DFT results

[GW (G0W0@r2SCAN)] monoclinic MgP4 (P21/c, No. 14): calculated VBM–CBM gap = 1.32 eV
[r2SCAN with independent particles and HSE06's gap, at 589 nm] orthorhombic HfTi2O3N2 (Cmcm, No. 63): birefringence Δn at 589 nm for a photon energy below the direct gap = 0.450, sub-direct-gap refractive index n(589 nm) = 2.62
[r2SCAN+rVV10 with independent particles and HSE06's gap, at long wavelengths] tetragonal Rb2CdF4 (I4/mmm, No. 139), gap: HSE06, wavelength: 589, thickness: 500: index of refraction n(λ → ∞) at the independent-particle level = 1.47, long-wavelength birefringence in the independent-particle approximation = 0.003
[an optimally tuned hybrid (PBE-based)] tetragonal SrPbS2 (P4/mmm, No. 123): optimally tuned short-range exact-exchange fraction = 29.4 %, ⟨r²⟩ − ⟨r⟩² of the Wannier function used for tuning = 3.82 Å²
[r²SCAN] orthorhombic MgPdGa (Pnma, No. 62): solar absorptivity of a planar surface = 31 %, plasmonic quality factor −ε1/ε2 at 633 nm = 0.82, reflectance at 633 nm = 71 %, visible light transmission (VLT) at 10 nm film thickness = 31 %, reflectance difference between polarizations at 633 nm = 6 points
[r²SCAN] Li7Cu2Nb3S12 (P-42m): crystallographic density Dx = 2.23 g/cm³, cohesive energy Ec = 4.24 eV atom⁻¹
[r²SCAN] CaSiN2 (P41212): calculated VBM–CBM gap = 3.51 eV; vs expt.: CaSiN2 (orthorhombic, Pbca): optical gap 4.16 eV (approximate value, diffuse reflection spectrum)
[r²SCAN] Li2MgPt4Zn (P4/mmm): lowest principal value of ρe-ph at 300 K from the r2SCAN functional = 3.86 μΩ-cm, ratio of the largest to the smallest principal resistivity calculated with r2SCAN = 1.08, phonon contribution to the resistivity at 77 K (Ziman formula, r2SCAN meta-GGA) = 0.78 μΩ-cm, temperature coefficient of resistivity (TCR) due to electron-phonon scattering at 300 K, calculated with r2SCAN = 0.36 % per K, Drude relaxation time at 300 K = 25.5 fs, intraband plasma energy at the r2SCAN level = 6.96 eV